{"compound": "Sr12Al14O33", "space_group": "I-4", "method": "r²SCAN", "density [g/cm³]": 3.48}
{"compound": "Ca5Pt3", "space_group": "I4/mcm", "method": "r²SCAN", "remark": "elastically unstable", "density [g/cm³]": 6.74}
{"compound": "Sc2Cr2Si2C", "space_group": "C2/m", "method": "r²SCAN", "density [g/cm³]": 4.29}
{"compound": "Pd3Bi2", "space_group": "Ibam", "method": "r²SCAN", "remark": "elastically unstable", "density [g/cm³]": 11.9}
{"compound": "LaPdAs2", "space_group": "P4/nmm", "method": "r²SCAN", "density [g/cm³]": 7.48}
{"compound": "CoSn3(PO4)4", "space_group": "Pm", "method": "r2SCAN+U", "density [g/cm³]": 4.31}
{"compound": "Sr2RuNbO6", "space_group": "I4/m", "method": "r²SCAN", "density [g/cm³]": 6.15}
{"compound": "Ti3GeO7", "space_group": "P2_1/m", "method": "r2SCAN+U", "density [g/cm³]": 4.19}
{"compound": "ScF3", "space_group": "R-3c", "method": "r²SCAN", "density [g/cm³]": 2.66, "observed": "density = 2.62 g/cm³"}
{"compound": "Ba2IrAu3Sn4", "space_group": "P-4m2", "method": "r²SCAN", "density [g/cm³]": 9.95}
{"compound": "SrTaO2N", "space_group": "C222_1", "method": "r²SCAN", "density [g/cm³]": 8.00}
{"compound": "Bi14WO24", "space_group": "P1", "method": "r²SCAN", "density [g/cm³]": 8.70}
{"compound": "ZrGa6Al", "space_group": "Cmmm", "method": "r²SCAN", "density [g/cm³]": 6.33}
{"compound": "Co3U2O8", "space_group": "Pnnm", "method": "r2SCAN+U", "density [g/cm³]": 7.99}
{"compound": "In5Ga", "space_group": "Cmmm", "method": "r²SCAN", "remark": "elastically unstable", "density [g/cm³]": 7.12}
{"compound": "C7H11CuI2N2", "space_group": "C2/m", "method": "r2SCAN+rVV10", "density [g/cm³]": 2.73}
{"compound": "PuB2", "space_group": "P6/mmm", "method": "r²SCAN", "density [g/cm³]": 12.5, "observed": "density = 12.47 g/cm³ (hexagonal)"}
{"compound": "SrIrF6", "space_group": "C2/m", "method": "r²SCAN", "density [g/cm³]": 6.14}
{"compound": "Sr18Ni13O42", "space_group": "P1", "method": "r2SCAN+U", "density [g/cm³]": 5.40}
{"compound": "LaAl3O6", "space_group": "C2/c", "method": "r²SCAN", "density [g/cm³]": 4.02}
{"compound": "BaLaInSe4", "space_group": "P21/m", "method": "r2SCAN+rVV10", "density [g/cm³]": 5.50}
{"compound": "NH4CdPO4·H2O", "space_group": "Pnma", "method": "r2SCAN+rVV10", "density [g/cm³]": 3.19, "observed": "NH4CdPO4(H2O) (orthorhombic): density = 3.11 g/cm³"}
{"compound": "BaCoGe3", "space_group": "I4mm", "method": "r²SCAN", "density [g/cm³]": 6.82}
{"compound": "In2Cr2F7", "space_group": "Cmmm", "method": "r2SCAN+U", "density [g/cm³]": 5.03}
{"compound": "Sr2Ag3GaSn4", "space_group": "P-4m2", "method": "r²SCAN", "density [g/cm³]": 6.84}
{"compound": "PtN2S2", "space_group": "C2/m", "method": "r2SCAN+rVV10", "remark": "elastically unstable", "density [g/cm³]": 4.81}
{"compound": "Cu3Mn3Te2O16", "space_group": "Cm", "method": "r2SCAN+U", "density [g/cm³]": 5.40}
{"compound": "SrBiF6", "space_group": "R-3m", "method": "r2SCAN+rVV10", "density [g/cm³]": 5.80}
{"compound": "Zn6Sb", "space_group": "P4/mmm", "method": "r²SCAN", "remark": "elastically unstable", "density [g/cm³]": 7.03}
{"compound": "La2PdPt4Sb3", "space_group": "P-4m2", "method": "r²SCAN", "density [g/cm³]": 11.5}
{"compound": "SrGa2Sn4", "space_group": "Cmmm", "method": "r²SCAN", "remark": "elastically unstable", "density [g/cm³]": 6.06}
{"compound": "C3H6BrLiN2", "space_group": "P2_1/c", "method": "r2SCAN+rVV10", "density [g/cm³]": 1.72}